Computed values

We ran DFT (r2SCAN) on Ca₃In₂N₄ (C2/m, monoclinic) and found that its ΔHf is -0.7 eV per atom. When Nb₅W (Cmmm, orthorhombic) is calculated with DFT (r2SCAN), the ΔHf is 0.0 eV per atom. We ran PBE0 on BaNdO(BO3) (P-62m) and found that its ΔHf is -3.1 eV per atom. We ran DFT (r2SCAN) on MgRuGe (I4mm, tetragonal) and found that its ΔHf is -0.3 eV per atom. When kesterite Cu2ZnGeS4 (I-4) is calculated with DFT (r2SCAN), the ΔHf is -0.6 eV per atom. We ran r²SCAN+rVV10 on Ag5AsS4Cl2 (Amm2) and found that its ΔHf is -0.3 eV per atom. When Cs₂PdICl₅ (I4mm, tetragonal) is calculated with r²SCAN+rVV10, the ΔHf is -1.4 eV per atom. We ran DFT (r2SCAN) on NbON (I41md) and found that its ΔHf is -1.9 eV per atom. When Na2GeBr4 (Fmm2) is calculated with r²SCAN+rVV10, the ΔHf is -1.3 eV per atom. When Cs₂RbLuF₆ (Fm3̄m, cubic) is calculated with r²SCAN+rVV10, the ΔHf is -3.6 eV per atom. We ran r²SCAN+rVV10 on RbW₂SbO₈ (Cc, monoclinic) and found that its ΔHf is -2.2 eV per atom. We ran DFT-PBE on LaBeI (P-3m1) and found that its ΔHf is -0.6 eV per atom.